First-principles data

With r2SCAN with HSE06 band edges, we obtain for a Hg(Rh) center in Rh2HgSe4 [Fd-3m] (remark: further charges may be stable) a charge-state transition level (+1/−1) referenced to the VBM of 0.26 eV and a charge-state transition level (+1/−1) under the CBM of 0.69 eV.